According to HSE06, substitutional C on the O site near the amorphous Al₂O₃/bixbyite In₂O₃(001) interface (0.4 angstroms inside the Al₂O₃ (amorphous) from interface 1) (remark: one site in one model; a metastable level; the defect moves or rebonds away from this site; includes a wider rearrangement of the stack; this method missed its lab check) has a +6/+5 thermodynamic transition level with respect to the VBM of bixbyite In₂O₃ of 2.14 eV.